| compound | space group | system | theory | remark | formation enthalpy [eV per atom] | observed |
|---|---|---|---|---|---|---|
| ordered Ba<sub>0.5</sub>Sr<sub>0.5</sub>TiO<sub>3</sub> | Imm2 | - | SCAN | doubtful: it includes the strain energy of another functional's geometry | -3.5 | - |
| NaBaP | P-62m | - | GGA-PBE | doubtful: it includes the strain energy of another functional's geometry | -0.8 | - |
| ordered Si<sub>0.75</sub>Ge<sub>0.25</sub> | Imm2 | - | GGA-PBE | - | 0.0 | - |
| AuIn2 | Fm-3m | - | r²SCAN | - | -0.3 | formation enthalpy = -18 kcal/mol (298.15 K) |
| ordered Sn<sub>1.5</sub>Ge<sub>1.5</sub>N<sub>4</sub> | P-6 | - | GGA-PBE | doubtful: it includes the strain energy of another functional's geometry | 0.2 | - |
| YAl<sub>4</sub>N<sub>5</sub> | Immm | - | SevenNet-l3i5+D3(BJ) (machine-learned potential) | - | -1.3 | - |
| Ga<sub>5</sub>N<sub>2</sub>P<sub>2</sub>As | R3m | - | PET-OMAD-S (machine-learned potential) | - | -0.2 | - |
| Y<sub>3</sub>BiSe<sub>4</sub> | Pm-3m | - | MACE-MPA-0 (machine-learned potential) | - | -1.3 | - |
| Ge2SeTe | Cm | - | GGA-PBEsol | - | -0.2 | - |
| SbSeI (antimony selenoiodide) | Pnma | - | SevenNet-0+D3(BJ) (machine-learned potential) | - | -0.5 | formation enthalpy = -22.3 kcal/mol (vapour pressure measurement) |
| V<sub>2</sub>Pt<sub>5</sub>NiSi<sub>8</sub> | Pm | - | r²SCAN | - | -0.6 | - |
| Sb2Se2Te | R3m | sheet, 1 layer | LDA | doubtful: it includes the strain energy of another functional's geometry | -0.2 | - |
| ordered Zn<sub>0.75</sub>Cd<sub>0.25</sub>Se<sub>0.5</sub>S<sub>0.5</sub> | Pm | - | revPBE+D3 | doubtful: it includes the strain energy of another functional's geometry | -0.7 | - |
| Nb<sub>6</sub>O<sub>3</sub>Si<sub>2</sub>C | C2 | - | r²SCAN | - | -1.0 | - |
| CaHgAs | P-62m | - | PBE+D3(BJ) | doubtful: it includes the strain energy of another functional's geometry | -0.6 | - |
| ordered Sn<sub>0.25</sub>Ge<sub>0.75</sub>Te | Cm | - | PET-MAD-S 1.6 (machine-learned potential) | - | -0.1 | - |
| SnSeS | Imma | - | r²SCAN | doubtful: it includes the strain energy of another functional's geometry | -0.5 | - |
| Li4Mg8GaAg3 | Pm-3m | - | PBE+D3(BJ) | doubtful: it includes the strain energy of another functional's geometry | -0.2 | - |
| ordered Hf<sub>0.5</sub>Zr<sub>0.5</sub>N | P4/mmm | - | GGA-PBEsol | doubtful: it includes the strain energy of another functional's geometry | -2.0 | - |
| SrPt3O4 | Pm-3n | - | PBE+rVV10L | doubtful: it includes the strain energy of another functional's geometry | -1.1 | - |
| CsI (cesium iodide) | Fm-3m | - | GGA-PBE | - | -1.7 | CsI (Pm-3m): formation enthalpy = -346.6 kJ/mol, or -1.796 eV/atom (298 K) |
| In3Sb2As | Cmc21 | - | GGA-PBE | doubtful: it includes the strain energy of another functional's geometry | -0.1 | - |
| YGaO3 | I4/mcm | - | GGA-PBE | - | -2.6 | - |
| Cs2Se3 | Cmc21 | - | r²SCAN | doubtful: it includes the strain energy of another functional's geometry | -1.0 | - |